MACE-MPA-0 (machine-learned potential) run on Ba5Au2O8 (I4/mmm), neutral O vacancy, 30-atom cell, from the pure elements finished: formation energy E_f = 2.4 eV